BaOsF$_6$ (R$\bar{3}$m, rhombohedral) was studied in r2SCAN meta-GGA, where its mean atomic volume equals 14.8 Å³ per atom.
Within WC, Zr4W (I4/m) is found to have a mean atomic volume of 20.8 Å³ per atom.